OFR2 gives antimony on the selenium site (site 2 of 5) in Cd₈S₃Se₅ [#156] (1 in 15) (remark: doubtful: it includes the strain energy of another functional's geometry) a substitutional energy of 2.31 eV.
r2SCAN+SOC gives Cs₃GaF₆(112̄0) [#148] (6.7 Å film) (remark: doubtful: it includes the strain energy of another functional's geometry) a specific surface energy of 0.24 J/m2.
DFT (PBEsol) predicts that the (010) surface of In2Ga3P4As [Cm] (8.0 Å film) has a CBM depth below vacuum of 4.08 eV.
mBEEF predicts that VNi₂Zn(110) [#123] (7.2 Å film) (remark: doubtful: it includes the strain energy of another functional's geometry) has a specific surface energy of 2.27 J/m2.
DFT (PBEsol) gives Sc₅In₄Ga(101) [#123] (9.4 Å film) a vacuum work function of 3.57 eV.
HSE06 hybrid DFT gives a (110)-oriented film of La₃CuO₆ (about 10 Å thick (on the ordered crystal's own axes), with Se for the outermost O) an ionisation energy of 6.17 eV.
DFT (PBEsol) gives hafnium on the scandium site in ScCu₂Al₃ [#191] (25% Hf) (remark: doubtful: the k-mesh, or the interpolation on it, may be too coarse) a density of states N(E) averaged over approximately EF ± 0.4 eV of 0.323 states/eV per atom.
r2SCAN meta-GGA predicts that phosphorus on the sulfur site (4-fold site) in Rh₃S₈ [#148] (1 in 24) has a substitutional energy of -1.14 eV.
SevenNet-l3i5 (machine-learned potential) gives copper on the silicon site in Y₅Si₃ [#193] (1 in 12) a substitutional energy of 1.48 eV.
WC predicts that Pd₂AuSn₄(101̄1) [#166] (11.2 Å film) has a vacuum work function of 4.35 eV.
HSE06 hybrid DFT predicts that Cd substituting for Sc (site 1 of 2) in Lu3ScO6 [R-3] (1 in 4) has a computed widest DOS gap near the Fermi level EF of 4.656 eV, a computed HOMO-LUMO energy gap ΔEHL of 0.413 eV, a total spin moment per cell of 1 μB and a largest atomic spin magnetic moment of 0.120 μB.
r2SCAN meta-GGA predicts that CsCl-type PtAl has a formation energy per atom of -1.00 eV/atom. Experimentally, PtAl (P213) has a formation enthalpy of -47.95 kcal/mol (298 K).